Simulation summary

[r2SCANh] MgKBO3 in P2_13, #198: calculated energy gap = 6.02 eV
[HSE06] Ga2BaGeS6 in P1, #1: calculated energy gap = 3.85 eV [observed: Ga2BaGeS6 (trigonal, R3): band gap 3.26 eV]
[HSE06] ZnCa2AsN in P2_1/m, #11: calculated energy gap = 1.46 eV
[HSE06] MgN6 in Fddd, #70: calculated energy gap = 5.66 eV
[HSE06] PbSe in Cmcm, #63: calculated energy gap = 1.33 eV [observed: PbSe (rocksalt, Fm-3m): band gap 0.26 eV (direct)]
[r2SCAN] Al2NiY in Cmcm, #63: calculated energy gap = 0.00 eV
[GW (G₀W₀@r2SCAN)] ZnBeGe2As4 in I-4, #82, start: r²SCAN: calculated energy gap = 1.47 eV
[G0W0 with spin-orbit coupling] Ga2GeTe in I-42d, #122: calculated energy gap = 0.81 eV
[HSE06] LiTbO2 in Pnma (remark: 4f levels left out): calculated energy gap = 6.23 eV
[HSE06] α-AlNa3F6: calculated energy gap = 9.36 eV
[r2SCAN] WRb2O4 in C2/m, #12: calculated energy gap = 5.22 eV
[DD-r2SCANH with spin-orbit coupling] scheelite WSrO4: calculated energy gap = 7.55 eV
[HSE06] CaAg2S2 in P-3m1: calculated energy gap = 1.85 eV
[HSE06] Zn2TeO5 in P2_1, #4: calculated energy gap = 2.74 eV
[HSE06] In3O4 in Fd-3m, #227: calculated energy gap = 0.00 eV
[DD-RSH-CAM with spin-orbit coupling] InZnAsTe in I2_12_12_1, #24: calculated energy gap = 1.18 eV
[r2SCAN] SnEuI4 in P2/c, #13: calculated energy gap = 0.93 eV
[r2SCAN+rVV10] PbIn2Se in I-42d, #122: calculated energy gap = 0.00 eV
[HSE06] zinc-blende ZnSe in F-43m, #216: calculated energy gap = 2.33 eV [observed: band gap 2.58 eV (298 K, direct)]
[r2SCAN+rVV10] AgSbCl4 in P2/c, #13: calculated energy gap = 3.06 eV
[HSE06] HfSc2O5 in Cmc2_1, #36: calculated energy gap = 6.50 eV
[HSE06] Al4CdSb4S in R3m, #160: calculated energy gap = 1.34 eV
[HSE06] Ca4SmO(BO3)3 in Cm (remark: 4f levels left out): calculated energy gap = 6.24 eV
[HSE06] Nb2Ca3O8 in C2/m, #12: calculated energy gap = 5.48 eV